First-principles data

With r2SCAN molecular dynamics, we obtain for the recoil ejection of Br from the surface of clean Si(100)-p(2×2) buckled-dimer surface after addition of 5.1 HBr per nm² (single recoil event of 5.062 eV, outermost Br knocked outward at 0° to the surface normal, 1 Br-Si bond to the substrate, 1.18 nm² supercell at 0 K) a net upward shift of the bromine atom 16.19 fs into the trajectory of 0.54 Å, a net upward shift of the bromine atom 33.79 fs into the trajectory of 1.06 Å, a net upward shift of the bromine atom 53.59 fs into the trajectory of 1.54 Å, a net upward shift of the bromine atom 79.99 fs into the trajectory of 2.04 Å and a net upward shift of the bromine atom 112.99 fs into the trajectory of 2.52 Å.